Simulation summary

TiAg₂Al [P4/mmm] was studied in DFT-HSE06, where its ΔHf equals -0.04 eV per atom. Bi4Zr3O12 [I4/mmm] was studied in rev-vdW-DF2, where its ΔHf equals -2.30 eV per atom.